1. Ga4C (space group #166), +0.5% (0001) biaxial strain: MACE-MPA-0 (machine-learned potential) elastic strain energy 0.169 meV atom⁻¹, mean in-plane stress σ∥ (positive = tensile) 0.282 GPa
2. beta-Nb2N, +2.4% (0001) biaxial strain: PET-OMAD-S (machine-learned potential) elastic strain energy 14.24 meV atom⁻¹, mean in-plane stress σ∥ (positive = tensile) 7.047 GPa
3. Ga3AlN4 (space group #156), +1% biaxial (0001) strain at constant perpendicular cell length: PET-OMat-S (machine-learned potential) elastic strain energy 3.149 meV atom⁻¹, mean in-plane stress σ∥ (positive = tensile) 4.325 GPa
4. W2Mo3 (space group #12), uniaxial strain ε = +1% along [001]: PET-OMAD-S (machine-learned potential) elastic strain energy 1.250 meV atom⁻¹, σ_uniaxial (tensile > 0) 2.478 GPa
5. Li2ZrMoO4 (space group #187), +1.5% (0001) biaxial strain: MACE-MPA-0 (machine-learned potential) elastic strain energy 5.081 meV atom⁻¹, mean in-plane stress σ∥ (positive = tensile) 5.024 GPa
6. Ge2SiN4 (space group #74), -2% (001) biaxial strain: SevenNet-0+D3(BJ) (machine-learned potential) elastic strain energy 8.794 meV atom⁻¹, mean in-plane stress σ∥ (positive = tensile) -7.697 GPa
7. KCaCO3F (space group #187), -2% (0001) biaxial strain: GGA-PBE elastic strain energy 5.072 meV atom⁻¹, mean in-plane stress σ∥ (positive = tensile) -2.520 GPa
8. orthorhombic WB, uniaxial strain ε = -0.75% along [001]: MACE-MPA-0 (machine-learned potential) elastic strain energy 0.863 meV atom⁻¹, σ_uniaxial (tensile > 0) -3.549 GPa